First-principles data

Task: estimate the PET-MAD-S 1.6 (machine-learned potential) result for WMoN2 (P-6m2) (+2% biaxial strain in the (0001) plane).
Answer: lowest q = 0 optical phonon frequency ν_opt (minus sign if imaginary) 85.36 cm^-1

Task: estimate the LDA result for ordered Sc₀.₅Ga₀.₂₅Al₀.₂₅N (Cm, No. 8) ((001) biaxial strain, ε = -1.5%).
Answer: theoretical energy gap 0.96 eV

Task: estimate the LDA result for antiperovskite Co3SnC (Pm-3m) (no spin).
Answer: volume 10.6 Å^3/atom

Q: What does r²SCAN+D3(BJ) give for VGe2Sb (P3m1) (at 4 GPa)?
A: The a-axis lattice constant is 3.824 Å, the unit-cell parameter c is 19.87 Å, the mass density is 6.293 g cm⁻³, the avg. NN distance r_NN is 2.548 Å, the minimum first-shell coordination distance d_min of Ge is 2.425 Å and the distance from Ge to its farthest first-shell neighbor is 2.766 Å.

Task: estimate the SCAN result for zinc-blende Si₀.₅Ge₀.₅.
Answer: E_form 0.03 eV atom⁻¹

Task: estimate the GGA-PBEsol result for ScInN2 (I41/amd) (at 10 GPa).
Answer: a-axis lattice constant 4.507 Å, unit-cell parameter c 8.948 Å, mass density 6.863 g cm⁻³, avg. NN distance r_NN 2.195 Å, minimum first-shell coordination distance d_min of N 2.176 Å and distance from N to its farthest first-shell neighbor 2.298 Å

Task: estimate the PET-OMat-S (machine-learned potential) result for NbTi₃Si₄ (Pmmm, No. 47).
Answer: E_form -0.48 eV atom⁻¹

Q: What does LDA give for RuNi (R-3m, No. 166)?
A: The E_form is 0.17 eV atom⁻¹.